Calculated properties

crystal	space group	case	functional	remark	result
NaNCO	R3m	-1.2% biaxial strain in the (0001) plane	GW (G0W0 from PBE)	-	calculated smallest valence-to-conduction band gap at the same k-point 7.855 eV
PtS2	R-3m	at 2 GPa	DD-r2SCANH	-	calculated smallest valence-to-conduction band gap at the same k-point 1.951 eV
CHN5O3	Cc	-2.4% uniaxial strain along [001]	DD-r2SCANH	-	calculated smallest valence-to-conduction band gap at the same k-point 7.081 eV
Li9BiSb2	Immm	+1.5% biaxial strain in the (001) plane, other dimensions held	HSE06	doubtful: the step to a band edge, which was taken from another method's bands, may not hold here	calculated smallest valence-to-conduction band gap at the same k-point 1.150 eV
Pb2CdSnS4	R3m	-	MS-B86bl	-	calculated smallest valence-to-conduction band gap at the same k-point 0.623 eV
Pt5PdS12	C2/m	-0.8% uniaxial strain along [100]	CAM-B3LYP	-	calculated smallest valence-to-conduction band gap at the same k-point 3.780 eV
Pb2SnZnSe4	Pm	-	r²SCAN	-	calculated smallest valence-to-conduction band gap at the same k-point 1.707 eV
ordered BaYO2I0.5Br0.5	P4mm	-	MN12-SX	-	calculated smallest valence-to-conduction band gap at the same k-point 3.728 eV
LaTaO4	Cmc21	+1.5% shear strain between [001] and [100]	HSE06	-	calculated smallest valence-to-conduction band gap at the same k-point 5.095 eV; E(ε) − E(0) 1.009 meV/atom; shear stress 1.575 GPa
CuHg2AlTe4	Pmn21	-	GW (G0W0 from HSE06)	-	calculated smallest valence-to-conduction band gap at the same k-point 0.905 eV; median optical excitation energy 4.087 eV
ordered Hf0.8Ti0.2SSe	P3m1	+1% biaxial strain in the (0001) plane	LDA	doubtful: the gap is so narrow that the bands may be crossed or inverted	calculated smallest valence-to-conduction band gap at the same k-point 0.103 eV
Na2AgTlF6	R3	-3% biaxial strain in the (11-20) plane	HSE06	-	calculated smallest valence-to-conduction band gap at the same k-point 2.883 eV; E(ε) − E(0) 5.383 meV/atom; ⟨σ_∥⟩ (tension positive) -1.665 GPa